DFT results

[TASK on r2SCAN geometries] cubic ZnS (F-43m) containing 1.6×10²¹ cm⁻³ substitutional In on Zn sites (6.25% site fraction), periodic charge-neutral doping, pristine r2SCAN lattice constants, SOC not included (remark: not checked against measurements): theoretical mean energy of the minority-spin In s level in the gap (above the valence band edge) = 3.76 eV, theoretical bottom of the minority-spin In s level in the gap (above the valence band edge) = 3.50 eV, theoretical top of the minority-spin In s level in the gap (above the valence band edge) = 3.81 eV, filling of the minority-spin In s level in the gap = 0.0 %, share on In of the minority-spin In s level in the gap = 49 %